Calculations on C2 Ge2 Hf1 Si3 in P3m1 (at the lattice parameters of PbSi$_3$C$_2$Ge$_2$) with PBE yield a ⟨d$_{NN}$⟩ of 2.237 angstrom and a mean distance d$_{avg}$ of the 10 nearest atoms from the Hf site of 3.109 angstrom.